First-principles data

B2GP-PLYP-D3(BJ)//ωB97X-D3(BJ) gives the dissociative (e,2e) reaction of gas-phase IrO2H2 leading to neutral Ir(O)H2 and the O⁺ ion (remark: not checked against measurements) a thermochemical threshold at 0 K of 18.64 eV.